| Crystal | Symmetry | Case | Method | Remark | Result |
|---|---|---|---|---|---|
| one boron atom incorporated on the silicon sublattice of ScSi at 0.4 Å below the scandium-terminated (010) face | - | axes c < a < b | BEEF-vdW on rescaled rev-vdW-DF2 geometries | the same calculation in rev-vdW-DF2 missed its lab check on pure metals; run without spin, though it may be magnetic | reaction energy of B-for-Si substitution by BH3 gas, with 3/2 H2(g) and solid Si as by-products 0.00 eV |
| bimolecular surface reaction of N(CH3)2 and CH3OH adsorbates to HN(CH3)2 and CH3O adsorbates on the (321) face of molybdenum | - | - | harmonic transition-state theory on RPBE//rev-vdW-DF2 | - | log₁₀(k1/s⁻¹), forward step, per site with θ = 1 for each adsorbed reactant, T = 200 °C 7.9; log₁₀(k1/s⁻¹), forward step, per site with θ = 1 for each adsorbed reactant, T = 300 °C 8.7; log₁₀(k1/s⁻¹), forward step, per site with θ = 1 for each adsorbed reactant, T = 400 °C 9.3; log10 of the reverse rate coefficient in s⁻¹ per surface site at 300 °C, for unit coverages of the reacting species 3.6 |
| reaction of adsorbed AlH(CH3)2 with adsorbed TiBr4 to give adsorbed AlH(CH3)2Br and adsorbed TiBr3 on Al-terminated γ-TiAl(110) | - | - | rev-vdW-DF2 | the barrier may be too low, as DFT didn't follow the whole path | d(Ti–Br) at the transition state for the bond being cleaved 4.68 angstrom; dTS(Al-Br), forming bond 2.33 angstrom; ν‡ (magnitude of the imaginary frequency, fixed slab) 72 1/cm; net atomic Bader charges summed over the adsorbate in the transition state -1.82 e; ZPVE correction to the forward barrier height 0.00 eV |
| Sc-doped wurtzite AlN with Sc on 41.7% of cation sites, filling adjacent (0001) planes one after another | - | Al28Sc20N48 cell relaxed to zero stress, spatially uniform P reversal passing through the layered hexagonal configuration | r2SCAN+rVV10 | - | switched charge density along c divided by two (Ps) 115.1 μC cm⁻²; mean distance moved by the anions relative to the cations 1.173 angstrom; path-averaged dynamical charge of the anion -2.92 e |
| non-crystalline In–Ga–Zn oxide with [In]:[Ga]:[Zn] = 1:3:6 | - | Zn atom (with a share of the trapped electrons; neighbours O at 1.91 and 1.97 Å; nearest metal In at 2.61 Å; 3.76 Å from the defect) at interstitial H (charge -1; as a hydroxyl; nearest metals Zn at 2.4 Å, Zn at 2.4 Å, Zn at 2.6 Å, Ga at 2.7 Å and Ga at 2.8 Å) | r²SCAN | such values missed their lab check; a learned potential made the glass; metals trap two of the electrons, and in HSE06 such forms are almost never as stable as charge +1; includes a lasting rearrangement of the glass | QCC C_Q for Zn-67 41.2 MHz; asymmetry parameter of the nuclear quadrupole interaction 0.35 |
| a-HfSiO4 | - | reaction Hf-O + HCl → Hf-Cl + H-O of one molecule with one Hf-O bond, one representative bond of length 2.24 Å between the attacked Hf (bound to 6 O) and the departing O (bound to 1 Si and 2 Hf, at 104° and 127° to the bond) | r2SCAN on r2SCAN+rVV10 geometries | the same calculation in r2SCAN+rVV10 missed its lab check on reaction energies; a learned potential made the glass; other bonds change too; the search is unsure in glasses with a metal; the molecule splits at another bond first; the attacked bond doesn't fully break | net reaction energy E_rxn (reference: molecule in vacuum and empty glass matrix, negative values favorable) 0.77 eV |
| I adatom on Hf/N-terminated HfN(100) | - | - | detailed balance with unit sticking on RPBE//rev-vdW-DF2 | the same calculation in rev-vdW-DF2 missed its lab check on binding energies; the program warned about an electronic state | lg(k_des/s⁻¹) at T = 200 °C -21.5; lg(k_des/s⁻¹) at T = 300 °C -15.3; lg(k_des/s⁻¹) at T = 400 °C -11.0 |
| reaction Ni(acac)* → Ni* + acac* on Si-terminated NiSi2(111) | - | acac: acetylacetonate | rev-vdW-DF2 | this method missed its lab check; the barrier may be far too high, as the path may not begin at the reactant's lowest pose; an earlier saddle may be higher | activation barrier relative to the adsorbed reactant 0.74 eV |
| B4 ZnO | - | N_i, charge +1, spin 1, about Cs symmetry, nucleus: Zn with 4 O at 1.92 to 2.13 Å, 2.85 Å from the atom with the most spin | PBEsol on HSE06 geometries | the isotropic part lacks core polarization | a_iso(⁶⁷Zn) 4.75 MHz; axial hyperfine parameter b(⁶⁷Zn) (where A∥ = a + 2b) 1.31 MHz |
| B_Al defect 2.1 Å beneath the Al/Co-terminated (110) surface of CoAl | - | - | RPBE on rescaled rev-vdW-DF2 geometries | the same calculation in rev-vdW-DF2 missed its lab check on pure metals | reaction energy of B-for-Al substitution by BH3 gas, with 3/2 H2(g) and solid Al as by-products 0.72 eV; energy change on moving the impurity to this site from an equivalent site 4.1 Å below the surface -0.37 eV |
| gaseous MoF2 | - | name: molybdenum difluoride | CCSD(T)//ωB97X-D3(BJ) | not checked against measurements; a ground state's spin is unsure | electron affinity (adiabatic) 1.43 eV; vertical detachment energy of the anion 2.00 eV |
| O at the coincidence interface of Ir(111) with N-terminated TiN(111) | - | one solute atom per 1.02 nm², matched at 16:13 surface cells, rotated by 13.9°, TiN strained by 0.8% and 0.8% | RPBE | the same calculation in r2SCAN missed its lab check; an idealized interface, with no sites tried inside the TiN | Rice-Wang embrittlement energy per solute atom, signed negative for embrittlers and positive for cohesion enhancers, solute ending up on the TiN fracture surface -0.99 eV |
| wurtzite ZnO with Ga on 4.17% of the cation sites and compensating vacancies on 2.08% of the cation sites | - | stress-free, one quasi-random Zn45Ga2O48 cell, single domain | DFT-LDA | the same calculation in r2SCAN+rVV10 missed its lab check | d33 12.4 pm/V; d31 -6.5 pm/V; d15 -13.8 pm/V; d33,f of a substrate-clamped film along the c axis 5.74 pm/V |
| gas-phase reaction Ru(C2H5)Cp(CO)2 + Si(NH2)4 → Ru(NH2)Cp(CO)2 + Si(NH2)3(CH2CH3) | - | second reactant: a molecular model of an amino group; surface modeled: silicon nitride | PBE0-D3(BJ)//ωB97X-D3(BJ) | not checked against measurements | enthalpy change of the reaction at 298 K 100.0 kJ/mol |
| bixbyite In2O3 | Ia-3 | C on O's site next to N on O's site, charge +3 | r²SCAN | such values missed their lab check, which had only other elements | ΔEB(In 3d) w.r.t. perfect bulk (initial-state approx., 1 atom, 4.2 Å from defect center) 1.22 eV |
| wurtzite-type GaN with magnesium substituted on 25% and tungsten on 8.33% of the cation sites | - | relaxed lattice parameters and positions (zero stress), one Ga32Mg12W4N48 SQS, no configurational averaging | r2SCAN+rVV10 | - | volume per cation site 23.86 Å3; c-to-a ratio 1.604; mean dimensionless internal parameter, u 0.3793 |
| amorphous SiO2 with 4.1 OH per 100 Å² of surface | - | reaction O-H* + MoO2Cl2 → O-MoO2Cl* + HCl at a full inhibitor layer of butylphosphonic acid (bound by BuPO3H2 + OH* → PC4H10O3* + H2O; 3.4 per nm²), less one molecule per cell,, supercell area of 1.45 nm² | rev-vdW-DF2//r2SCAN+rVV10 | not checked against measurements; an unconfirmed saddle; one patch of a glass that a learned potential made; the slab has a lower form | TS energy relative to separated reactants -0.02 eV; Ea from the adsorbed state 1.07 eV |
| a shorted capacitor of polar (Pca21) Hf0.5Zr0.5O2 (001) between O-ended RuO2(100) electrodes | - | 8 cation planes thick, ordered alloy, rutile RuO2 strained to fit the film, abrupt single-domain model, polarization counted from cubic fluorite, polarized from bottom to top, with one O moved from the film's outermost layer into the electrode at the bottom interface, one per 79 Å², neutral cell | PBEsol with a finer k-mesh on r2SCAN+rVV10 geometries | not checked against measurements; includes a change in the film far from the defect; an unfinished lab check has two electrodes in the wrong order; the film became distorted at an interface | E(O moved into electrode) − E(O on its original site) 3.76 eV |
| dissociation of adsorbed CCCCC into adsorbed CCC and C2 on the Si-terminated (112) surface of tetragonal WSi2 | - | - | RPBE//rev-vdW-DF2 | not checked against measurements; the surface itself rearranges | ΔE of reaction with adsorbates at infinite separation 0.64 eV |
| amorphous In-Ga-O with In:Ga = 1:1 | - | O atom (bonded to 1 In and 2 Ga; 2.87 Å from the defect) at an O vacancy holding two H (charge 0; as two H on metals; the missing O was bonded to 2 In and 1 Ga; nearest metals Ga at 1.9 Å, In at 2.1 Å, In at 2.2 Å, Ga at 3.6 Å and In at 3.7 Å) | HSE06 on r2SCAN geometries | such values missed their lab check; a learned potential made the glass | ¹⁷O quadrupolar coupling constant C_Q 5.84 MHz |
| bare Ru(0001) | - | reaction [CH3S]* + Ru(tmm)(CO)3 → [CH3S]Ru(tmm)(CO)2* + CO (Ru(tmm)(CO)3 = tricarbonyl(trimethylenemethane)ruthenium) at a full inhibitor layer of methanethiol (bound by MeSH → CH3S* + ½ H2; 6.3 per nm²), 1.57 nm² cell, gas at 10 Pa | transition-state theory on r2SCAN+rVV10 | not checked against measurements; an unconfirmed saddle; the separated products may be too high; with estimated vibrations | log10 of the net rate per site in s⁻¹ at 150 °C, ignoring competing reactions -17.7; log10 of the net rate per site in s⁻¹ at 250 °C, ignoring competing reactions -14.6; log10 of the net rate per site in s⁻¹ at 350 °C, ignoring competing reactions -12.4 |
| process H2O2 + Ti(OH)3(OTiF(OH)2) → TiF(OH)2(OOH) + Ti(OH)4 in the aqueous phase | - | solutes in molecular (undissociated) form, 1 M in pure water, implicit solvation only | PBE0-D3(BJ)/SMD//B3LYP-D4 | checked against only a few measurements | ΔrG(25 °C) 10.9 kJ/mol |
| SF6 adsorbed on bare InP(110) | - | coverage 0.68 per nm², intact | r2SCAN+rVV10 | this method missed its lab check; at best metastable, as a reacted form is lower in r2SCAN+rVV10 | E_ads (negative for stable adsorption) -0.31 eV |
| orthorhombic Sr2Bi3 | #52 | r2SCAN-relaxed structure, c < b < a | PBEsol + Boltzmann transport with a constant mean free path | the same calculation in r2SCAN missed its lab check; without dispersion, so weakly bound layers or chains may lie too far apart; so anisotropic that a polycrystal's value can lie far from the mean | ordinary Hall effect (OHE) coefficient in a weak a-axis magnetic field at 295 K (negative for electrons) 2.24 ×10⁻¹⁰ m³/C; 295 K ordinary Hall coeff. (low field, B along b, − for electrons, + for holes) -13.2 ×10⁻¹⁰ m³/C; normal Hall coefficient at 295 K in a weak magnetic field parallel to c (negative for n-type conduction) -11.8 ×10⁻¹⁰ m³/C; direction-averaged ordinary low-field Hall coefficient RH at 295 K (negative for electrons) -7.60 ×10⁻¹⁰ m³/C |
| hexagonal AlN | #186 | hexagonal wurtzite, shear plane (0001), shear direction [1-100], cell otherwise free to deform | r²SCAN | - | interatomic distance of the most elongated Al-N neighbor pair at 0% applied shear strain 1.887 angstrom; interatomic distance of the most elongated Al-N neighbor pair at 1.4% applied shear strain 1.890 angstrom; interatomic distance of the most elongated Al-N neighbor pair at 3.5% applied shear strain 1.896 angstrom; interatomic distance of the most elongated Al-N neighbor pair at 7% applied shear strain 1.907 angstrom; interatomic distance of the most elongated Al-N neighbor pair at 10.5% applied shear strain 1.917 angstrom; interatomic distance of the most elongated Al-N neighbor pair at 14% applied shear strain 1.929 angstrom |
| orthorhombic (Pca2_1) Hf0.5Zr0.5O2(001) ferroelectric capacitor with Mo(110) electrodes at zero bias | - | 4-cation-layer monodomain ordered-alloy film, abrupt interfaces, body-centered cubic molybdenum strained to match, cubic fluorite as the polarization reference | r2SCAN+rVV10 | not checked against measurements; rough, as the film has no bulk-like middle | zero-field surface-normal polarization of the local structure at mid-thickness (cubic fluorite taken as P = 0) 52.8 μC cm⁻²; relative change in out-of-plane lattice spacing from bulk to film center at the same in-plane lattice -0.2 % |
| (001)-oriented SrVO3/P4mm-KNbO3/SrVO3 heterostructure with VO2-terminated electrodes under short-circuit boundary conditions | - | single-domain KO-terminated slab, 17 cation layers thick, cubic perovskite SrVO3 constrained to the slab's in-plane lattice, abrupt contacts | PBEsol with a finer k-mesh on r2SCAN+rVV10 geometries | the same calculation in HSE06 missed its lab check; sensitive to the k-mesh; sensitive to spin; carriers spilled into the film in r2SCAN+rVV10, so barriers and fields reflect a pinned band edge, not the interface | electron barrier Φe at the interface with negative bound polarization charge -0.01 eV; Schottky barrier for electrons ΦBn (P toward the contact) -0.10 eV; hole barrier height for polarization directed away from the interface 1.56 eV; Schottky barrier for holes ΦBp (P toward the contact) 1.65 eV |
| polar orthorhombic (Pca21) HfO2 with Ce on 6.25% of the cation sites | - | (001) film at +3% biaxial strain, one quasi-random Hf30Ce2O64 cell, single domain, axis 1 the long one and 3 along the polarization as counted from fluorite | r2SCAN+rVV10 | not checked against measurements | elastic stiffness C11 138 GPa; elastic stiffness C22 349 GPa; elastic stiffness C33 336 GPa; elastic stiffness C23 99 GPa; elastic stiffness C13 35 GPa; elastic stiffness C12 24 GPa |
| the reaction AlH2(Cp)* → AlH(Cp)* + H* on Al-terminated Al3Ti(110) | - | - | optB88-vdW//rev-vdW-DF2 | this method puts whole depositions too far uphill | ΔE of reaction with adsorbates at infinite separation 0.17 eV |
| non-crystalline In–Ga–Zn oxide with [In]:[Ga]:[Zn] = 3:1:1 | - | O atom (bonded to 4 In; 3.72 Å from the defect) at interstitial H (charge +1; as a hydroxyl; nearest metals Ga at 2.6 Å, In at 2.6 Å, In at 2.6 Å, In at 3.0 Å and Zn at 3.2 Å) | r²SCAN | not checked against measurements; a learned potential made the glass; without the cell's charged background, about 0.2 eV higher per unit of positive charge; with the core hole its sign may differ | initial-state O 1s core-level binding energy shift relative to the O average in the defect-free film 0.14 eV; initial-state ΔBE(O 1s) vs. the same atom without the defect 0.11 eV |
| Ta(CH3O)3 on Si-terminated TaSi2(10-12) | - | - | rev-vdW-DF2 | this method missed its lab check; the surface itself rearranges | formation energy taking Ta(s), CH4(g), H2O(g) and H2(g) as the reference states -0.29 eV |
| gas-phase dissociation GaMe2(NCO)⁻ → GaMe(NCO) + CH3⁻ | - | - | ωB97M-V//ωB97X-D3(BJ) | not checked against measurements | fragmentation energy at 0 K 3.68 eV |